Computed values

Q: What does SevenNet-l3i5 (machine-learned potential) give for a neutral Cu vacancy in CuAl7 (C2/m) (32-atom simulation cell, Al-rich chemical potentials)?
A: The E_form is 0.5 eV.

Q: What does PET-OMat-S (machine-learned potential) give for PtAuSn8 (C222)?
A: The Hill shear modulus is 16.57 GPa and the E_VRH is 44.80 GPa.